Crystal; System; Method; Remark; Result
aminated monoclinic HfO2(001), with 3.8 bridging NH2 and 3.8 bridging OH per nm²; "surface Hf atom (bonded to 6 O, and to O of the adsorbate; 1.6 Å below the adsorbate-free surface's top heavy atom) beside reacted acetylacetone (enol) (split into C5H7O2 (on Hf) and H (on N)), coverage 0.95 per nm²"; PBEsol ΔSCF on r²SCAN+rVV10 geometries; "its lab check passed, but had no case like this; the surface is metastable, as it has a lower form; other products may be lower; less sure for a transition metal in a compound"; Hf 4f7/2 binding energy shift relative to the substrate peak 0.06 eV
hydroxylated α-cristobalite SiO2(101) (single silanols, 4.9 OH/nm²); "Hf atom (in Cl2H3HfN2; bonded to 2 N and 2 Cl, and to 2 O of the surface) of the adsorbed product of the step O-HfCl3* + N2H4 → O-HfCl2(NHNH2)* + HCl (earlier: HfCl4 binds at O-H and loses Cl as HCl), θ = 0.61 nm⁻²"; r²SCAN ΔSCF on r²SCAN+rVV10 geometries; "not checked against measurements; the product may have lower forms; less sure for a transition metal in a compound"; "XPS chemical shift of Hf 4f7/2 vs. Hf bonded to 4 Cl in HfCl4(g) -1.64 eV; Hf 4f7/2 BE shift, initial-state part (reference: Hf bonded to 4 Cl in gas-phase HfCl4) -1.04 eV; final-state term of ΔBE(Hf 4f7/2) vs. gas-phase HfCl4 (reference Hf bonded to 4 Cl) -0.60 eV"